Calculated properties

[PBEsol+D3] 4H-zinc sulfide (P63mc), As_Zn center (site 2 of 2), 1 in 16 (remark: doubtful: it includes the strain energy of another functional's geometry): substitution energy = 3.81 eV
[DFT-r2SCAN] TaTi3Ru2Rh2Co4Al4 (Fmm2) (remark: doubtful: it includes the strain energy of another functional's geometry): energy of mixing from Ti2RuRhCo2Al2 and Ta2RuRhCo2Al2 in the P-4m2 structure = 38.34 meV/atom
[DFT-r2SCAN] Pt5Zn3 (Cmmm), Hg substituting for Zn (next to 8 Pt and 4 Zn), 16.7% Hg: density of states within about 0.4 eV of the Fermi level = 0.511 states/eV per atom
[DFT-r2SCAN] tantalum carbosulfide, nanosheet: density of states within about 0.4 eV of the Fermi level = 0.255 states/eV per atom
[DD-r2SCANH] Sc2In3N5 (R3m), neutral In vacancy (site 1 of 3), 30-atom cell: calculated widest gap near the Fermi level = 1.281 eV, calculated gap between filled and empty levels = 1.281 eV, net spin moment of the cell = 3 μB, largest spin moment on one atom = 0.822 μB
[BLYP] Zr2CrTi2Mn (Cmcm): density of states within about 0.4 eV of the Fermi level = 1.121 states/eV per atom
[OFR2] Rh5Sn7 (I4mm), neutral Sn_Rh center (10-fold site), 36-atom cell, Sn-rich (remark: doubtful: it includes the strain energy of another functional's geometry): formation energy = 0.83 eV
[DFT-HSE06] Sn2PtSe6 (R-3), sheet, 1 layer: calculated smallest direct gap = 2.260 eV
[DFT (LDA)] LaTlSSe (R3m): hole mass (harmonic mean over directions) = 0.399 m_e
[DFT-r2SCAN] HfV2B6 (P6/mmm), (10-10) slab, 9.1 Å film: work function = 5.37 eV
[r2SCAN+D3(BJ)+SOC] Cd3HgZn4S8 (Pm), In_Cd center (site 3 of 3), 1 in 6: substitution energy = 0.98 eV
[rMS-RPBEl] kagome-staircase nickel orthovanadate, Pd_Ni center (site 1 of 2), 1 in 6 (remark: doubtful: it includes the strain energy of another functional's geometry): substitution energy = 2.48 eV
[DFT-r2SCAN] CaLa3Fe4O12 (Pm), neutral V_O center (site 7 of 8), 40-atom cell, from the pure elements: formation energy = 3.54 eV
[r2SCAN+SOC] Sc4PtAu2Zn (R-3m), (11-20) surface, 7.0 Å film (remark: doubtful: it includes the strain energy of another functional's geometry): surface energy = 1.30 J/m2
[DFT-HSE06] barium borophosphate (P3121), F_O center (next to 1 B and 1 P), 1 in 15: lattice constant a = 7.190 Å, lattice constant c = 7.068 Å, mean distance from the doped site to its 2 nearest neighbours = 1.990 Å, change in volume per atom = 2.220 %
[DFT-r2SCAN] MgGeP2O8 (C2/m), neutral Mg-on-Ge antisite, 48-atom cell: mean outward shift of the defect site's first shell of neighbours = 0.146 Å, largest shift of a host atom = 0.185 Å
[MACE-MPA-0 (machine-learned potential)] HfTaB4 (P6/mmm), Sc substituting for Hf, 1 in 4: substitution energy = -0.07 eV
[DFT-PBEsol] MgPb4Se5 (C2/m), (010) slab, 8.4 Å film: electron affinity = 3.74 eV
[DFT-PBEsol] CoNiCu3 (R3m): volume = 10.9 Å³/atom
[DFT-PBEsol] Ti5VIr6 (Immm), (001) slab, 18.2 Å film: calculated band gap = 0.00 eV
[DFT-HSE06] BaPt4Si4 (I4/m), (001) slab, 4.6 Å film: work function = 4.89 eV
[MACE-MPA-0 (machine-learned potential)] GaAl4As2Sb3 (Cm), (010) slab, 6.3 Å film: surface energy = 0.50 J/m2
[MS-B86bl] β-silicon nitride (P63/m), Ir_Si center, 1 in 18: net spin moment of the cell = 0.999 μB, largest spin moment on one atom = 0.549 μB
[DFT-HSE06] Fe2Pd7 (Fmmm), (001) surface, 11.6 Å film: density of states within about 0.2 eV of the Fermi level = 0.295 states/eV per atom, spin polarisation near the Fermi level = -26.19 %, largest spin moment on one atom = 3.879 μB